(Ca, Ge)-codoped w-AlN with Ca on 8.33% and Ge on 8.33% of cation sites, unstressed, disorder represented by a single Al40Ca4Ge4N48 quasirandom cell; HSE06 (remark: this method missed its lab check); calculated band-gap energy (counting any defect levels) 3.88 eV